Calculated properties

harmonic transition-state theory on RPBE//rev-vdW-DF2 run on reaction Al(C2H5)(MeCp)* → Al(MeCp)* + C2H5* on Al-terminated D023-ZrAl3(110) finished: log10 of the forward rate constant in s⁻¹ (200 °C) = 10.8, log10 of the forward rate constant in s⁻¹ (300 °C) = 11.1, log10 of the forward rate constant in s⁻¹ (400 °C) = 11.4, log10 of the backward rate constant in s⁻¹ (300 °C, per site at unit coverages) = 7.2
PBEsol run on antipolar orthorhombic (Pbca) Hf₀.₅Zr₀.₅O₂ doped with 3.12 cat.% Ba, charge-compensated by oxygen vacancies on 1.56% of the O sites, clamped to the polar phase's (111) plane at 0% biaxial strain, in its own lowest orientation, one quasi-random Zr16Hf15BaO63 cell (remark: not checked against measurements) finished: shortest edge of the pseudocubic cell = 5.026 Å, middle edge of the pseudocubic cell = 5.093 Å, longest edge of the pseudocubic cell = 5.260 Å
HSE06 on r2SCAN geometries run on carborundum [#186], O interstitial at a threading edge dislocation, 4H polytype, Burgers vector 1/3⟨11-20⟩, line along [0001], glide plane (1-100), lowest core structure found, one defect per 10.1 Å of line (remark: the same calculation in r2SCAN missed its lab check in Si; the clean core has a lower form, which was corrected for; may not be converged with the cell's size; a better reconstructed core would probably bind less) finished: binding energy to the dislocation (positive if they attract, Fermi level at mid-gap, charge +1 at the core and 0 in the bulk) = 6.64 eV, binding energy to the dislocation (positive if they attract, charge 0) = 6.46 eV
r2SCAN run on Ba/Nb co-doped tetragonal HfO₂ (P42/nmc) with 6.25% Ba and 12.5% Nb on the cation sites, stress-free, one quasi-random Hf26Nb4Ba2O64 cell (remark: the same calculation in r2SCAN+rVV10 missed its lab check; the tetragonal cell is distorted, and is tetragonal only on average) finished: energy relative to the polar Pca21 phase = -0.8 meV per formula unit
r2SCAN run on interfacial Ni in the Rh(111)/N-TiN(111) coincidence interface (N-terminated TiN), substituting for Rh 1.0 Å from the interface plane, one solute atom per 1.00 nm², matched at 16:13 surface cells, rotated by 13.9°, TiN strained by -0.4% and -0.4% (remark: not checked against measurements; an idealized interface, with no sites tried inside the TiN) finished: segregation energy from a substitutional site in bulk Rh (negative if bound) = -0.23 eV
B3LYP-D4/C-PCM with no outer waters run on aqueous species Bi(NH₂OH)₂(H₂O)₆³⁺, distorted dodecahedral, singlet, ligand bound by 2 O on N, protonated at amine N ×2; ligand, in any protonation state: hydroxylamine finished: shortest bond length from Bi to the ligand's O on N = 2.272 Å, longest bond length from Bi to the ligand's O on N = 2.32 Å, shortest bond length from Bi to water = 2.501 Å, longest bond length from Bi to water = 2.749 Å
r2SCAN run on beta-Ga2O3 [C2/m], Mg on Ga's site next to S on O's site, charge +3, at a 6-fold site of Ga and a 3-fold site of O, C1 symmetry, local vibrational mode: the 2nd highest of 2, mainly a stretch of O-S (remark: may lie within the host's longitudinal optical band) finished: share of the mode's kinetic energy (on an O 1.60 Å from the defect's S, the higher in share of 2 such) = 0.47, share of the mode's kinetic energy (on the defect's S) = 0.30, share of the mode's kinetic energy (on an O 1.60 Å from the defect's S, the lower in share of 2 such) = 0.03
r2SCAN+rVV10//rev-vdW-DF2 run on dissociation of SiH₃CH₃* into SiH₂CH₃* and H* on the Si-terminated Mo₃Si(110) surface precovered with 17.7 Si atoms/nm², 1.35 nm² cell (remark: the same calculation in rev-vdW-DF2 missed its lab check on clean surfaces' barriers; the search may have missed a lower arrangement of the layer) finished: activation barrier from the adsorbed reactant = 0.71 eV, energy of the transition state relative to the gas-phase reactant = 0.30 eV
r2SCAN+rVV10 run on amorphous InGaZnO4 with 6.9 OH per nm², band of the O-H stretch of hydrogen-bonded OH bonded to two Zn (one mode per cell) at the reacting site before the step O-SiH2(NEt2)* + H2O → O-SiH2(OH)* + HNEt2 (earlier: SiH2(NEt2)2 binds at O-H and loses NEt2 as HNEt2), 1.2 nm² cell (remark: such values missed their lab check in r2SCAN+rVV10; one small patch, and a learned potential made the glass) finished: harmonic wavenumber = 3651 cm-1, harmonic wavenumber with D in place of H = 2658 cm-1
HSE06 ΔSCF run on HfO2 on Ge(001), Ge atom (bonded to 1 P at 2.40 Å and 3 Ge at 2.44 to 2.47 Å; bonded to the added P; 1.9 Å into the Ge from the interface) at a Ge dangling bond (backed by two Ge and one O) with P in place of the Ge (charge 0; 0.3 Å into the Ge from the interface) in a stack (remark: atoms' shifts narrowly missed their lab check; one small model of the interface; includes a wider rearrangement of the stack) finished: core-level Ge 2p binding-energy shift (relative to the same atom without the defect) = 0.06 eV
binary-encounter-Bethe (BEB) theory on G0W0 levels//ωB97X-D3(BJ) run on gaseous C2HF3, name: trifluoroethylene (remark: not checked against measurements) finished: electron energy at the peak of the ionization cross section = 108 eV
HSE06 run on diamond-cubic germanium [#227], N_Ge-In_Ge, at the measured lattice, charge -1, spin 1/2, about C3v symmetry, nucleus: N with 3 Ge at 2.05 to 2.06 Å and 1 In at 2.32 Å, part of the defect, 2.05 Å from the atom with the most spin (remark: the cell is far too small for this state; sensitive to the k-mesh) finished: principal ¹⁴N hyperfine value (smallest in size) = 150 MHz, principal ¹⁴N hyperfine value (middle in size) = 150 MHz, principal ¹⁴N hyperfine value (largest in size) = 153 MHz, core-polarization part of the isotropic ¹⁴N hyperfine coupling = 4.28 MHz